| crystal | symmetry | method | result |
|---|---|---|---|
| Sr2Rh3Ga | R-3m | r²SCAN | calculated band gap 0.0 eV |
| F4FeMn | P2_1/c, No. 14 | r2SCAN+U | field gradient Vzz (Mn) 3.40 ×10²¹ V/m²; field gradient's asymmetry (Mn) 0.09; quadrupole coupling size (Mn) 27.1 MHz; highest NQR line (Mn) 8.12 MHz; field gradient Vzz (Fe) 17.0 ×10²¹ V/m²; field gradient's asymmetry (Fe) 0.29 |
| Sc5Se6 | C2/m, No. 12 | r²SCAN | elastic constant (C11) 133 GPa; elastic constant (C12) 34.0 GPa; elastic constant (C13) 47.0 GPa; elastic constant (C22) 135 GPa; elastic constant (C23) 47.0 GPa; elastic constant (C33) 121 GPa |
| Au6HfIn | C2/m, No. 12 | r²SCAN | permittivity at 633 nm (ε1) -12; permittivity at 633 nm (ε2) 28 |
| C9H10AgNO3 | P21 | r2SCAN+rVV10 | elastic constant (C46) 0.7 GPa |
| Ta5Ga13 | Cmmm | r²SCAN | mean interband ε2 from 800 to 2500 nm 18 |
| CsKAsP2 | Fmmm | r2SCAN+rVV10 | energy of formation -0.6 eV per atom |
| Be2CsF8U | R32, No. 155 | r2SCAN+U | mean electron mass 2.80 electron masses |